DFT (PBEsol) run on WMoO6 (space group Imma), -1.5% biaxial strain in the (001) plane finished: energy relative to the unstrained cell = 8.524 meV/atom, mean in-plane stress, positive in tension = -6.204 GPa
MACE-MPA-0+D3(BJ) (machine-learned potential) run on AlGaIn2O6 (space group P-6m2, hexagonal), +1.6% uniaxial strain along [0001] finished: energy relative to the unstrained cell = 1.932 meV/atom, uniaxial stress, positive in tension = 3.396 GPa
MACE-MPA-0 (machine-learned potential) run on GeSi5N8 (space group Pm), -1.5% biaxial strain in the (001) plane finished: energy relative to the unstrained cell = 6.791 meV/atom, mean in-plane stress, positive in tension = -6.838 GPa
PET-OMat-S+D3(BJ) (machine-learned potential) run on BiSb3Te6 (space group Pm, monoclinic), -3% uniaxial strain along [010] finished: energy relative to the unstrained cell = 3.147 meV/atom, uniaxial stress, positive in tension = -1.074 GPa
DFT (PBE) run on PbSSeSn (space group R3m, rhombohedral), +6.75% shear strain between [1-100] and [0001] finished: energy relative to the unstrained cell = 12.95 meV/atom, shear stress = 2.344 GPa
PET-MAD-S 1.6+D3(BJ) (machine-learned potential) run on Si6GeC5 (space group P31m), +3% uniaxial strain along [11-20] finished: energy relative to the unstrained cell = 11.75 meV/atom, uniaxial stress, positive in tension = 10.67 GPa
DFT-LDA run on S6SeSn2TaTeV (space group P3m1, trigonal), +2.4% biaxial strain in the (0001) plane (remark: doubtful: it includes the strain energy of another functional's geometry) finished: energy relative to the unstrained cell = 40.11 meV/atom
SevenNet-0 (machine-learned potential) run on ordered SnSe0.75S0.25 (space group Pm-3m, cubic), +2.4% biaxial strain in the (111) plane finished: energy relative to the unstrained cell = 4.493 meV/atom, mean in-plane stress, positive in tension = 1.101 GPa
PET-OMat-S (machine-learned potential) run on NbSi4Ti3 (space group Pmmm, orthorhombic), +1.2% biaxial strain in the (001) plane finished: energy relative to the unstrained cell = 2.423 meV/atom, mean in-plane stress, positive in tension = 2.097 GPa
Tersoff (force field) run on ordered Ge0.25Si0.75 (space group Pmc21, orthorhombic), +4.5% shear strain between [001] and [100] finished: energy relative to the unstrained cell = 6.273 meV/atom, shear stress = 2.153 GPa
CHGNet 0.3.0 (machine-learned potential) run on CaCu5-type Co5La, -2% biaxial strain in the (0001) plane finished: energy relative to the unstrained cell = 5.631 meV/atom, mean in-plane stress, positive in tension = -3.082 GPa
PET-OMat-S (machine-learned potential) run on linzhiite (iron disilicide), +1.5% uniaxial strain along [100] finished: energy relative to the unstrained cell = 2.292 meV/atom, uniaxial stress, positive in tension = 3.870 GPa
PET-OMat-S (machine-learned potential) run on FeNi (space group P4/nmm, tetragonal), +2% biaxial strain in the (110) plane, other dimensions held finished: energy relative to the unstrained cell = 9.756 meV/atom, mean in-plane stress, positive in tension = 6.717 GPa
DFT-LDA run on Ag3BO3 (space group R32), +1.2% uniaxial strain along [0001] finished: energy relative to the unstrained cell = 0.332 meV/atom, uniaxial stress, positive in tension = 0.691 GPa
GFN1-xTB (tight binding) run on Co3NiSi4 (space group R3, rhombohedral), -4.5% uniaxial strain along [1-100], other dimensions held finished: energy relative to the unstrained cell = 21.19 meV/atom, uniaxial stress, positive in tension = -13.93 GPa
PET-OMat-S (machine-learned potential) run on zinc orthosilicate (space group I-42d, tetragonal), -1.5% biaxial strain in the (001) plane finished: energy relative to the unstrained cell = 2.098 meV/atom, mean in-plane stress, positive in tension = -1.876 GPa